Computed values

crystal, space group, system, theory, remark, result
an adlayer of SiF on Rh(111), -, 1.01 nm² cell, rev-vdW-DF2, at best metastable in rev-vdW-DF2; lies above a mixture of thinner and denser layers in rev-vdW-DF2, "work function of the adsorbate-covered surface at 13.9 per nm² 6.26 eV; adsorbate Bader charge, averaged over the adlayer, at 13.9 adsorbates/nm² 0.70 e"
adsorbed layer of OH on Al-terminated RuAl(100), -, in-plane cell area 1.07 nm², rev-vdW-DF2, at best metastable in rev-vdW-DF2; lies above a mixture of thinner and denser layers in rev-vdW-DF2, "work function of the adsorbate-covered surface at 15.8 per nm² 3.52 eV; adsorbate Bader charge, averaged over the adlayer, at 15.8 adsorbates/nm² -0.85 e"
Cu, Fm-3m, "unsupported (111) film with a thickness of 0.62 nm, made, 3 atomic layers thick, top surface covered by an ordered fluorine overlayer at 9 atoms nm⁻²", RPBE on rescaled r2SCAN geometries, this method missed its lab check on elements' work functions, "electron work function W, mean of the top and bottom sides 5.57 eV"
adlayer of Cp on Si-terminated hexagonal MoSi2(10-11), -, in-plane cell area 1.78 nm², rev-vdW-DF2, the surface itself rearranges, "work function of the adsorbate-covered surface at 3.9 per nm² 3.90 eV; adsorbate Bader charge, averaged over the adlayer, at 3.9 adsorbates/nm² -0.91 e; work function of the adsorbate-covered surface at 4.5 per nm² 4.12 eV; adsorbate Bader charge, averaged over the adlayer, at 4.5 adsorbates/nm² -1.11 e; work function of the adsorbate-covered surface at 5.6 per nm² 4.16 eV; adsorbate Bader charge, averaged over the adlayer, at 5.6 adsorbates/nm² -0.99 e"
clean W(110) surface, -, "inhibitor layer of tris(dimethylamino)(methyl)silane (bound by SiMe(NMe2)3 → SiC5H15N2* + C2H6N*), in-plane cell area 1.48 nm², areal density of 0.7 molecules/nm²", r2SCAN+rVV10, -, workfunction 3.48 eV
I/RhAl(110) adlayer system with atomic I on the mixed Al/Rh termination, -, in-plane cell area 1.01 nm², rev-vdW-DF2, -, "work function of the adsorbate-covered surface at 1.0 per nm² 4.95 eV; adsorbate Bader charge, averaged over the adlayer, at 1.0 adsorbates/nm² -0.30 e; work function of the adsorbate-covered surface at 2.0 per nm² 4.97 eV; adsorbate Bader charge, averaged over the adlayer, at 2.0 adsorbates/nm² -0.33 e; work function of the adsorbate-covered surface at 3.0 per nm² 4.81 eV; adsorbate Bader charge, averaged over the adlayer, at 3.0 adsorbates/nm² -0.32 e"
atomic carbon adsorbed as a layer on Ru(0001), -, in-plane cell area 1.02 nm², rev-vdW-DF2, -, "work function of the adsorbate-covered surface at 7.9 per nm² 5.97 eV; adsorbate Bader charge, averaged over the adlayer, at 7.9 adsorbates/nm² -0.52 e; work function of the adsorbate-covered surface at 9.8 per nm² 5.98 eV; adsorbate Bader charge, averaged over the adlayer, at 9.8 adsorbates/nm² -0.47 e; work function of the adsorbate-covered surface at 11.8 per nm² 5.95 eV; adsorbate Bader charge, averaged over the adlayer, at 11.8 adsorbates/nm² -0.43 e"
Mo, Im-3m, "free-standing 1.12 nm thick (110) film, 5 atomic layers, with 7.1 Cl atoms/nm² adsorbed in an ordered layer on the top face", DFT-r2SCAN, this method missed its lab check on elements' work functions, "electron work function W, mean of the top and bottom sides 4.56 eV"